{"formula": "CHgNbZr", "sg": "P-3m1, #164", "xc": "r²SCAN", "mean net atomic charge of Zr from Bader analysis [e]": 1.66, "mean net atomic charge of Nb from Bader analysis [e]": 1.39, "mean net atomic charge of Hg from Bader analysis [e]": -0.98, "mean net atomic charge of C from Bader analysis [e]": -2.08}
{"formula": "Bi2O8PuTl", "sg": "C2/m, #12", "xc": "r²SCAN", "mean net atomic charge of Tl from Bader analysis [e]": 1.60, "mean net atomic charge of Bi from Bader analysis [e]": 2.05, "mean net atomic charge of Pu from Bader analysis [e]": 2.77, "mean net atomic charge of O from Bader analysis [e]": -1.06}
{"formula": "Mg2CuAl", "sg": "P4mm", "xc": "r²SCAN", "ħω_p (intraband, unscreened) [eV]": 7.88, "lowest bare plasma energy over all polarisations [eV]": 7.72, "position of the lowest plasmon resonance [eV]": 12.86, "plasmonic quality factor −ε1/ε2 at 633 nm": 1.3, "total solar absorptance of an opaque surface [%]": 18, "T_vis of a 10 nm film [%]": 17}
{"formula": "Ca3Ni2O7", "sg": "Cmc2_1, #36", "xc": "r²SCAN+U", "degree of spin polarization of the current [%]": 100}
{"formula": "Ca3Ge2In3Pt", "sg": "P-62m, #189", "xc": "r²SCAN", "In NQCC (absolute value) [MHz]": 185, "highest NQR transition frequency for In [MHz]": 30.4, "electric field gradient Vzz at Ge [×10²¹ V/m²]": -14.4, "EFG asymmetry parameter η at the Ge site": 0.00, "Ge NQCC (absolute value) [MHz]": 68.2, "highest NQR transition frequency for Ge [MHz]": 11.4}
{"formula": "MnAsSe", "sg": "P21/c", "xc": "r²SCAN", "net magnetic moment μ [Bohr magnetons per atom]": 1.3}
{"formula": "CoLa4Sb2", "sg": "I4/mmm, #139", "xc": "r²SCAN+rVV10", "shortest La–Co distance [Å]": 2.47, "shortest La–Sb distance [Å]": 3.29}
{"formula": "Ag2BaSSe3V", "sg": "P1, #1", "xc": "HSE06", "calculated direct gap Eg^dir [eV]": 0.10}
{"formula": "lanthanum trialuminide", "sg": "Cmcm, #63", "xc": "r²SCAN", "σ_abs/V for a small spherical nanoparticle in water at λ = 400–700 nm [μm²/μm³]": 12, "σ_abs/V for a small spherical nanoparticle in water at λ = 700–1350 nm [μm²/μm³]": 3.9}
{"formula": "Sr6Cu3N5", "sg": "P42mc", "xc": "r²SCAN", "average atomic basin volume of strontium from Bader analysis [Å³]": 19.6, "average atomic basin volume of copper from Bader analysis [Å³]": 19.4, "average atomic basin volume of nitrogen from Bader analysis [Å³]": 19.4}
{"formula": "CaInLiN2", "sg": "P2_1/c, #14", "xc": "r²SCAN", "electric field gradient Vzz at Li [×10²¹ V/m²]": 0.31, "EFG asymmetry parameter η at the Li site": 0.64, "Li NQCC (absolute value) [MHz]": 0.304, "highest NQR transition frequency for Li [MHz]": 0.162, "electric field gradient Vzz at Ca [×10²¹ V/m²]": 1.60, "EFG asymmetry parameter η at the Ca site": 0.68}
{"formula": "La2Ni4GaSi", "sg": "P-3m1", "xc": "r²SCAN", "ρλ along the worst axis [×10⁻¹⁶ Ω m²]": 24.9}
{"formula": "AgBa2In4Zn3", "sg": "P-4m2, #115", "xc": "r²SCAN", "mean net atomic charge of Ba from Bader analysis [e]": 1.24, "mean net atomic charge of Ag from Bader analysis [e]": -0.56, "mean net atomic charge of Zn from Bader analysis [e]": -0.34, "mean net atomic charge of In from Bader analysis [e]": -0.23}
{"formula": "GeLi2O6W", "sg": "R3, #146", "xc": "r²SCAN", "electric field gradient Vzz at Ge [×10²¹ V/m²]": 4.83, "EFG asymmetry parameter η at the Ge site": 0.00, "Ge NQCC (absolute value) [MHz]": 22.9, "highest NQR transition frequency for Ge [MHz]": 3.82, "electric field gradient Vzz at W [×10²¹ V/m²]": 21.8, "EFG asymmetry parameter η at the W site": 0.00}
{"formula": "Ba2Pd6SnP", "sg": "R-3m", "xc": "r²SCAN", "number of electrons in occupied 5p states per Ba atom": 6.0, "centroid of the occupied Ba 5p PDOS (EF = 0) [eV]": -13.83, "number of electrons in occupied 4d states per Pd atom": 9.4, "centroid of the occupied Pd 4d PDOS (EF = 0) [eV]": -2.96, "number of electrons in occupied 5s states per Sn atom": 1.4, "centroid of the occupied Sn 5s PDOS (EF = 0) [eV]": -8.31}
{"formula": "AgLuOTe", "sg": "P4/nmm, #129", "xc": "r²SCAN", "bandgap (r2SCAN, SOC not included) [eV]": 1.47}